DFT results

Crystal, Symmetry, System, Theory, Remark, Result
Cd3SeTe2, "P2, No. 3", "V_Te^0 (site 3 of 3), 24-atom supercell, elemental reference states", r2SCAN-L, doubtful: it includes the strain energy of another functional's geometry, formation energy 2.45 eV
kesterite-type Ag2ZnGeSe4, -, "Cl_Se, on 1 of 16 sublattice sites", DFT-PBEsol, -, calculated gap between filled and empty levels 0.000 eV
In4P3As, P3m1, "Si substituting for As (site 1 of 2), 1 in 6", optPBE-vdW, doubtful: it includes the strain energy of another functional's geometry, substitution energy 1.40 eV
Mo2Ru3Si3Ge2, "P2/m, No. 10", -, vdW-DF3-opt2, -, density of states within about 0.4 eV of the Fermi level 0.629 states/eV per atom
Ir2ZnAl, "Fm-3m, No. 225", -, DFT-r2SCAN, -, formation energy -0.67 eV per atom
V5RuFe4, "P4/mmm, No. 123", -, MACE-MPA-0 (machine-learned potential), -, volume 12.3 Å³ per atom
VNi2Si3, "R3m, No. 160", "v_Ni^0 (next to 5 Si and 3 V), 24-atom supercell, elemental reference states", MACE-MPA-0 (machine-learned potential), -, formation energy 1.09 eV
La2Cu3Pd3Al, "P1, No. 1", -, DFT-r2SCAN, doubtful: the cell and its end members may not have kept one structure, energy of mixing from La2Pd6Al and La2Cu6Al in the P-3m1 structure -1.594 meV/atom
Hf2Nb2VC5, "R-3m, No. 166", "v_C^0 (next to 6 Hf), 40-atom supercell, elemental reference states", DFT-r2SCAN, -, formation energy 2.08 eV
Si7C5, "Pm, No. 6", "Li_i^0, supercell of 24 atoms", TM, -, density of states within about 0.4 eV of the Fermi level 0.144 states/eV per atom
Hf4Se5Te3, P3m1, -, r2SCAN+D3(BJ), "doubtful: the average over energy may be far from the value at the Fermi level itself, and can even change the other way", density of states within about 0.4 eV of the Fermi level 0.165 states/eV per atom
α-magnesium nitride, -, "Ni_Mg, on 1 of 24 sublattice sites", DFT-PBEsol, -, net spin moment of the cell 2 μB; largest spin moment on one atom 1.235 μB
BaMgS2(001) surface, "Pmmn, No. 59", slab thickness = 9.4 Å, WC, -, electron affinity 2.25 eV
Ba2PdSe(11-20) surface, "R-3m, No. 166", slab thickness = 4.6 Å, DFT-PBEsol, -, ionization potential 3.40 eV
CuAl5, "P-3m1, No. 164", "Pb_Al (site 3 of 3), on 1 of 20 sublattice sites", DFT-r2SCAN, -, lattice constant a 2.863 Å; lattice constant c 13.29 Å; mean distance from the doped site to its 12 nearest neighbours 2.880 Å; change in volume per atom 4.405 %
magnesium tin nitride, "Pna2_1, No. 33", -, PET-OMat-S (machine-learned potential), -, formation energy -0.41 eV per atom
LaNiSiN, P4/nmm, "neutral La vacancy, 32-atom cell", vdW-DF2, -, density of states within about 0.4 eV of the Fermi level 0.455 states/eV per atom
MnFeSi, P3m1, "neutral Si vacancy (next to 5 Fe and 3 Mn), 36-atom cell", DFT-r2SCAN, "not the ground state; doubtful: the moment doesn't fit the electron count, so bands are partly filled on this k-mesh", net spin moment of the cell 28.59 μB; largest spin moment on one atom 3.219 μB
GaAl3P2As2, "Amm2, No. 38", -, AM05, -, mean electron effective mass 0.32 electron masses
Ba2Au3Zn4Sn, "C222, No. 21", "Sn_Au^0 (4-fold site), 30-atom supercell, elemental reference states", optPBE-vdW, doubtful: it includes the strain energy of another functional's geometry, formation energy 0.36 eV
Rb2KMnF6, "I4/m, No. 87", "O_F (4-fold site), on 1 of 18 sublattice sites", DFT-HSE06, -, substitution energy 2.99 eV
Ti10ZnSb5, "C2, No. 5", "V_Sb^0 (next to 10 Ti), supercell of 32 atoms", DFT-HSE06, "doubtful: the average over energy may be far from the value at the Fermi level itself, and can even change the other way", density of states within about 0.4 eV of the Fermi level 0.570 states/eV per atom
perovskite lanthanum yttrium oxide, -, "Lu_La, x_Lu = 25%", DFT-PBEsol, -, calculated widest gap near the Fermi level 4.320 eV; calculated gap between filled and empty levels 4.320 eV
CsMgBr3, P63/mmc, -, GW (G0W0@r2SCAN), -, calculated band gap 6.53 eV